An isolated sheet of TiSSe was studied in PBEsol, where its electronic DOS in a window of about ±0.2 eV centered on the Fermi energy equals 0.266 states/eV per atom.
Within LDA, ZrN (space group P63/mmc) is found to have an electronic DOS in a window of about ±0.2 eV centered on the Fermi energy of 0.275 states/eV per atom.
CoPt2NiAl4 (space group Pm) was studied in r²SCAN, where its electronic DOS in a window of about ±0.2 eV centered on the Fermi energy equals 0.276 states/eV per atom.
Within PBE, Ba2BiNbO6 (space group P4/mmm, no. 123) (at 6 GPa) is found to have an electronic DOS in a window of about ±0.2 eV centered on the Fermi energy of 0.132 states/eV per atom.
Within RPBE, ZnSiAs2 (space group P3m1, no. 156) is found to have an electronic DOS in a window of about ±0.2 eV centered on the Fermi energy of 0.196 states/eV per atom and a mean Fermi velocity ⟨vF⟩ of 3.933 10⁵ m/s.
LuRu3B2 (space group P6/mmm) (-1.5% biaxial strain in the (0001) plane) was studied in PBEsol, where its electronic DOS in a window of about ±0.2 eV centered on the Fermi energy equals 0.593 states/eV per atom, its strain energy equals 9.239 meV per atom and its avg. in-plane stress (+ = tension) equals -7.489 GPa.
Within PBE, a sheet of NbWMo2S5Se3 is found to have an electronic DOS in a window of about ±0.2 eV centered on the Fermi energy of 0.348 states/eV per atom.
Within SCAN, Ta2RuN3 (space group P-6, no. 174) is found to have an electronic DOS in a window of about ±0.2 eV centered on the Fermi energy of 0.584 states/eV per atom.
Within PBEsol, TaNbAsP (space group Imm2, no. 44) (remark: doubtful: the average over energy may be far from the value at the Fermi level itself, and can even change the other way) is found to have an electronic DOS in a window of about ±0.2 eV centered on the Fermi energy of 0.166 states/eV per atom.
LaZn2Pt3 (space group Cmmm, no. 65) (uniaxial ε_[010] = +1.6%, ε⊥ = 0) was studied in PBEsol (remark: doubtful: the k-mesh, or the interpolation on it, may be too coarse), where its electronic DOS in a window of about ±0.2 eV centered on the Fermi energy equals 0.524 states/eV per atom.
TaNbP2 (space group Pmm2) was studied in r²SCAN, where its electronic DOS in a window of about ±0.2 eV centered on the Fermi energy equals 0.158 states/eV per atom.
MoReTe4 (space group P-6m2) was studied in r2SCAN+rVV10, where its electronic DOS in a window of about ±0.2 eV centered on the Fermi energy equals 0.320 states/eV per atom, its spin polarisation of the electronic states near the Fermi level equals 77.75 % and its largest atomic spin magnetic moment equals 1.006 Bohr magnetons.
PdAuSn8 (space group C222, no. 21) (uniaxial [010] strain of -3%) was studied in revPBE, where its electronic DOS in a window of about ±0.2 eV centered on the Fermi energy equals 0.416 states/eV per atom.
CaYAl8 (space group Cmmm, no. 65) was studied in AM05, where its electronic DOS in a window of about ±0.2 eV centered on the Fermi energy equals 0.537 states/eV per atom.
CoCu (space group P-6m2, no. 187) ((10-10) biaxial strain, ε = +1.5%) was studied in r²SCAN, where its electronic DOS in a window of about ±0.2 eV centered on the Fermi energy equals 0.517 states/eV per atom, its mean Fermi velocity ⟨vF⟩ equals 5.348 10⁵ m/s, its spin polarisation of the electronic states near the Fermi level equals -45.34 % and its largest atomic spin magnetic moment equals 1.877 Bohr magnetons.
Ni3Cd3AlAs (space group Pmm2) (at 2.5 GPa) was studied in PBEsol, where its electronic DOS in a window of about ±0.2 eV centered on the Fermi energy equals 0.366 states/eV per atom.
Fe2CoNi (space group Pmmm, no. 47) was studied in LDA, where its electronic DOS in a window of about ±0.2 eV centered on the Fermi energy equals 1.377 states/eV per atom, its mean Fermi velocity ⟨vF⟩ equals 2.387 10⁵ m/s, its spin polarisation of the electronic states near the Fermi level equals -2.44 % and its largest atomic spin magnetic moment equals 2.256 Bohr magnetons.
Within PBEsol, FeMnCdPb (space group P4mm) (at 6 GPa) is found to have an electronic DOS in a window of about ±0.2 eV centered on the Fermi energy of 0.868 states/eV per atom, a mean Fermi velocity ⟨vF⟩ of 2.762 10⁵ m/s, a spin polarisation of the electronic states near the Fermi level of -55.30 % and a largest atomic spin magnetic moment of 3.334 Bohr magnetons.
Au3In (space group P-3m1, no. 164) was studied in rSCAN (remark: doubtful), where its electronic DOS in a window of about ±0.2 eV centered on the Fermi energy equals 0.281 states/eV per atom.
Within WC, PtCu6 (space group R-3m) (-2% biaxial strain in the (0001) plane) is found to have an electronic DOS in a window of about ±0.2 eV centered on the Fermi energy of 0.326 states/eV per atom.
InAlNSb (space group P3m1, no. 156) (uniaxial [0001] strain of -2%) was studied in r2SCAN+SOC, where its electronic DOS in a window of about ±0.2 eV centered on the Fermi energy equals 0.147 states/eV per atom and its uniaxial stress (+ tensile, − compressive) equals -2.780 GPa.
AlB2-type HoB2 was studied in PBE+U (remark: doubtful), where its electronic DOS in a window of about ±0.2 eV centered on the Fermi energy equals 0.325 states/eV per atom and its spin polarisation of the electronic states near the Fermi level equals -2.90 %.
Within LDA, L21 TiCo2Mn (shear strain of +3.6% between the [110] and [001] directions) is found to have an electronic DOS in a window of about ±0.2 eV centered on the Fermi energy of 0.553 states/eV per atom, a mean Fermi velocity ⟨vF⟩ of 2.586 10⁵ m/s, a spin polarisation of the electronic states near the Fermi level of 39.13 % and a largest atomic spin magnetic moment of 2.902 Bohr magnetons.
Ru4IrNi3 (space group Fmm2, no. 42) ((010) biaxial strain, ε = -1%) was studied in PBEsol, where its electronic DOS in a window of about ±0.2 eV centered on the Fermi energy equals 1.296 states/eV per atom, its strain energy equals 4.754 meV per atom and its avg. in-plane stress (+ = tension) equals -5.709 GPa.
Within PBE, hcp Pt (space group P6_3/mmc, no. 194) (+4.5% equibiaxial strain in (0001), other strain components zero) is found to have an electronic DOS in a window of about ±0.2 eV centered on the Fermi energy of 2.508 states/eV per atom, a mean Fermi velocity ⟨vF⟩ of 2.750 10⁵ m/s, a strain energy of 97.26 meV per atom and an avg. in-plane stress (+ = tension) of 18.12 GPa.
Within PBE, ordered Sn0.5Ge0.5 (space group I-4m2, no. 119) (at 6 GPa) is found to have an electronic DOS in a window of about ±0.2 eV centered on the Fermi energy of 0.391 states/eV per atom and a mean Fermi velocity ⟨vF⟩ of 13.22 10⁵ m/s.
Within LDA, AuTlAsCl (space group P3m1, no. 156) (at 1 GPa) is found to have an electronic DOS in a window of about ±0.2 eV centered on the Fermi energy of 0.607 states/eV per atom.
ordered W0.5Mo0.5 (space group Cmmm, no. 65) was studied in r²SCAN, where its electronic DOS in a window of about ±0.2 eV centered on the Fermi energy equals 0.483 states/eV per atom, its mean Fermi velocity ⟨vF⟩ equals 8.178 10⁵ m/s and its energy difference ΔE with respect to the Ama2 phase equals -101.2 meV per atom.
CaAl2Si2 (space group P-3m1, no. 164) was studied in PBEsol, where its electronic DOS in a window of about ±0.2 eV centered on the Fermi energy equals 0.147 states/eV per atom, its polarization-averaged intraband plasma energy equals 2.396 eV, its Drude plasma energy ħω_p along the c axis equals 1.863 eV, its (ρλ)_avg over directions equals 48.98 10⁻¹⁶ Ω m², its resistivity–mean free path product in the basal plane equals 43.21 10⁻¹⁶ Ω m² and its (ρλ)_c equals 66.85 10⁻¹⁶ Ω m².
Within WC, Ti2MoNbRu4 (space group Pmmm, no. 47) is found to have an electronic DOS in a window of about ±0.2 eV centered on the Fermi energy of 0.883 states/eV per atom.
millerite (NiS) ((0001) biaxial strain, ε = +1%) was studied in RPBE, where its electronic DOS in a window of about ±0.2 eV centered on the Fermi energy equals 0.481 states/eV per atom.
Ta (space group Im-3m, no. 229) was studied in r²SCAN, where its electronic DOS in a window of about ±0.2 eV centered on the Fermi energy equals 1.266 states/eV per atom and its mean Fermi velocity ⟨vF⟩ equals 6.124 10⁵ m/s.